First-principles data

| Compound | Symmetry | System | Functional | Remark | VBM depth below vacuum [eV] |
|---|---|---|---|---|---|
| RhTeBr | - | nanosheet | HISS | - | 6.8 |
| yttrium scandium aluminum nitride (Y2Sc2AlN5) | No. 12 | (110)-oriented surface, t_film = 12.1 Å | r2SCAN+rVV10 | - | 3.1 |
| In4PAsSb2 | No. 156 | (11-20)-oriented surface, t_film = 6.6 Å | r²SCAN | - | 5.2 |
| strontium trisulfide | No. 41 | (100)-oriented surface, t_film = 6.7 Å | rSCAN | - | 4.9 |
| magnesium thallium chloride (MgTl2Cl4) | No. 12 | (001)-oriented surface, t_film = 15.1 Å | HISS | - | 7.2 |
| cesium manganese chloride (Cs2MnCl6) | No. 225 | (110)-oriented surface, t_film = 10.7 Å | r²SCAN | - | 7.1 |
| CsKPdH2 | I4mm | (110) surface, 9.0 Å film | HSEsol | - | 3.4 |
| lithium arsenide | No. 194 | (0001)-oriented surface, t_film = 7.8 Å | TASK | - | 2.8 |
| CuGeAsSe | R3m | (11-20) surface, 7.9 Å film | GGA-PBEsol | - | 5.0 |
| beryllium cadmium oxide (BeCd2O3) | No. 36 | (110)-oriented surface, t_film = 10.0 Å | HSE12 | - | 6.4 |
| magnesium aluminum selenide (MgAl2Se4) | - | In replacing Al in a sheet, 1 out of 8 | HISS | - | 5.9 |
| disodium cyanamide | No. 12 | (010)-oriented surface, t_film = 14.8 Å | r²SCAN | - | 4.6 |
| platinum tin molybdenum sulfide (PtSnMoS6) | No. 149 | nanosheet, 3 monolayers | HLE17 | doubtful: the cells may differ in a second way, such as a distortion that only some of them made, so their differences needn't come from the stated change | 7.3 |
| strontium chromium fluoride (SrCrF6) | No. 166 | (11-20)-oriented surface, t_film = 3.6 Å | HSE | doubtful: this k-mesh is coarse for a metal | 9.7 |
| ordered Sr0.75Ca0.25S | No. 123 | (110)-oriented surface, t_film = 14.7 Å | r2SCAN+D3(BJ)-ATM | - | 4.8 |
| orthorhombic gersdorffite (nickel arsenic sulfide) | - | (100)-oriented surface, t_film = 5.6 Å | HSE | - | 5.4 |
| intermetallic MgHfPt2Bi2 | No. 122 | (110)-oriented surface, t_film = 4.6 Å | GGA-PBEsol | - | 4.1 |
| NaAlP2Se6 | - | As substituting for P in a sheet, 12.5% As | GGA-PBEsol | - | 6.1 |
| thallium nickelate | No. 62 | (001)-oriented surface, t_film = 5.2 Å | GGA-PBEsol | - | 5.9 |
| HfO2 | C2/m | (001) surface, 8.1 Å film | r²SCAN | - | 8.5 |
| strontium manganese fluoride (SrMnF6) | No. 166 | (11-20)-oriented surface, t_film = 7.1 Å | GGA-PBEsol | - | 8.2 |
| calcium pyroniobate | No. 12 | (110)-oriented surface, t_film = 16.4 Å | GGA-PBEsol | - | 6.7 |
| ordered Ga0.5Al0.5P | No. 10 | (001)-oriented surface, t_film = 19.4 Å | r²SCAN | - | 4.9 |
| strontium hafnium sulfide (Sr2HfS4) | No. 55 | (100)-oriented surface, t_film = 18.2 Å | r²SCAN | - | 5.3 |
| scandium tantalate | No. 31 | (100)-oriented surface, t_film = 7.8 Å | HSE | - | 8.4 |
| SnSSe | F-43m | (001) surface, 10.6 Å film | HISS | - | 6.5 |
| magnesium hafnium arsenide (MgHfAs2) | No. 160 | (11-20)-oriented surface, t_film = 3.8 Å | BEEF-vdW | - | 5.2 |
| ordered SnS0.5Se1.5 | No. 8 | nanosheet, number of layers: 1 | DFT-LDA | doubtful | 6.1 |
| cesium vanadium sulfide (CsVS3) | No. 2 | (100)-oriented surface, t_film = 10.3 Å | GGA-PBEsol | - | 4.3 |
| rubidium palladium hydride (Rb2PdH4) | No. 136 | (100)-oriented surface, t_film = 5.8 Å | r²SCAN | - | 4.5 |
| K3H2F | No. 71 | (100)-oriented surface, t_film = 7.7 Å | HSE | - | 4.1 |
| BaCdOS | - | (11-20)-cut slab, thickness ≈ 8 Å, indices referred to the ordered cell, Pb substituted for the outermost Ba | HSE | - | 6.1 |